| Crystal | Case | Functional | Remark | Gibbs free energy increase at 25 °C between the two points that define the ωB97M-V barrier [kJ/mol] |
|---|---|---|---|---|
| HF attack on the germanium model cluster GeH(OH)2-GeH3 with Ge–Ge bond rupture in aqueous solution | explicit solvation by 3 further H2O, 1 mol dm⁻³ etchant, by an associative mechanism | B3LYP-D4/C-PCM | this method missed its lab check; ωB97M-V's barriers for Ge and SiGe are far above those from measured etch rates | 154.0 |
| the aqueous cleavage of the Si-H bond of SiH(SiH3)2-H (a cluster model of silicon) by water | 4 further explicit waters, in pure water, associative path | B3LYP-D4/C-PCM | this method missed its lab check | 138.5 |
| aqueous-phase scission of the silicon–oxygen bond in Si(OH)F2-OSiH3 (a molecular model for SiO2) by the F⁻ ion | explicit solvation by 6 further H2O, 1 mol dm⁻³ etchant, by an associative mechanism | B3LYP-D4/C-PCM | this method missed its lab check | 50.8 |
| Si–O scission in Si(OH)2F-OH(aq) by F⁻(aq) | explicit solvation by 3 further H2O, 1 mol dm⁻³ etchant, by an associative mechanism | B3LYP-D4/C-PCM | this method missed its lab check | 63.4 |
| breaking of the Si-O bond in a cluster model of SiO2, SiF3-OSi(OSiH3)3, by HF with H3O⁺ participation in the aqueous phase | reactants plus 3 explicit H2O, preformed etchant complex conc. 1 M, associative mechanism | B3LYP-D4/C-PCM | this method missed its lab check | 35.1 |
| aqueous cleavage of the Si-O bond of Si(OSi(OH)3)(OH)2-OSi(OH)3 (a cluster model of SiO2) by F⁻ | explicit solvation by 3 further H2O, 1 mol dm⁻³ etchant, by an associative mechanism | B3LYP-D4/C-PCM | this method missed its lab check | 73.3 |
| aqueous cleavage of the Si-O bond of Si(OSiH3)2(SiH3)-OSiH3 (a cluster model of silicon's native oxide) by acid hydrolysis with H3O⁺ | explicit solvation by 3 further H2O, 1 mol dm⁻³ etchant, by an associative mechanism | B3LYP-D4/C-PCM | this method missed its lab check; probably too high, as the hydronium must stay beside the bond | 100.7 |
| the aqueous cleavage of the Si-Cl bond of Si(SiH3)3-Cl (a cluster model of silicon after a halogen's etch) by F⁻ | 2 further explicit waters, etchant at 1 mol/L, associative path | B3LYP-D4/C-PCM | this method missed its lab check; rough, as its top isn't a saddle | 32.8 |